Simulation summary

Within r2SCAN+rVV10, Hf(OiPr)4 adsorbed on α-cristobalite SiO2(101) with 4.9 single silanols per nm² (coverage 0.61 per nm², reacted: HfC12H29O4 (with H from the surface, on O)) (remark: this method missed its lab check; counts from the monomer, though the vapour can be largely dimers; other products may be lower) is found to have an energy of reactive adsorption from the gas phase, negative for exothermic adsorption of -2.35 eV. Within RPBE, Cl2 on Mo(110) bearing a (2×1) half layer of O at threefold sites (coverage 0.89 per nm², reacted: split into 2 × Cl (on Mo), 1 Cl-Cl bond opened) (remark: not checked against measurements) is found to have an energy of reactive adsorption from the gas phase, negative for exothermic adsorption of -3.93 eV.